First-principles data

The band of the Hf-N stretch of N bonded to two C and Hf (mixed with the rock of CH3 bonded to C; skeletal bend at N bonded to two C and Hf; one mode per cell) at the reacting site after the step Si-H* + Hf(NEt2)4 → Si-Hf(NEt2)3* + HNEt2 on Si(100)-(2×1) with the dangling bond of each dimer atom saturated by H (cell covering 1.2 square nanometres) was studied in r2SCAN+rVV10 (remark: not checked against measurements; the product may have lower forms), where its infrared intensity (per cell, field normal to the surface) equals 2.7 km/mol.
The band of the skeletal bend at CH bonded to two C and Hf (mixed with the skeletal bend at Hf bonded to 11 C and O; the highest in wavenumber of 3 such; 2 modes per cell) at the reacting site after the step O-H* + Hf(MeCp)2Me(OMe) → O-Hf(MeCp)2Me* + MeOH on (101)-oriented alpha-cristobalite SiO2 with 4.9 Q3 Si-OH surface sites per nm² (cell covering 1.6 square nanometres) was studied in r2SCAN+rVV10 (remark: the product may have lower forms), where its share of the named motion in the band equals 58 %.
the reaction Ni(cyclo[CCHCHCHCH])(NO)* → Ni(NO)* + cyclo[CCHCHCHCH]* on Ni/Si-terminated NiSi(010) (axes b < a < c) was studied in harmonic transition-state theory on optB88-vdW//rev-vdW-DF2 (remark: the same calculation in rev-vdW-DF2 missed its lab check on barriers), where its log10 of the backward rate constant in s⁻¹ (300 °C, per site at unit coverages) equals 11.6.
a non-defective O atom near the interface of amorphous SiO2 on β-Ga2O3(-201) (1.4 Å into the amorphous SiO2 from interface 1, total charge +1, reaction: among the atoms of O-H, a step that breaks Ga-O and O-H and forms O-H) was studied in DFT-r2SCAN (remark: one path at one site in one model; a more direct path may be much lower; the products have a lower arrangement; only H's modes are counted; not checked against measurements), where its zero-point correction to the forward barrier (with hydrogen) equals -0.148 eV, its zero-point correction to the forward barrier (with deuterium) equals -0.105 eV, its zero-point correction to the reverse barrier (with hydrogen) equals -0.131 eV, its zero-point correction to the reverse barrier (with deuterium) equals -0.093 eV, its zero-point correction to the reaction energy (with hydrogen) equals -0.017 eV and its zero-point correction to the reaction energy (with deuterium) equals -0.012 eV.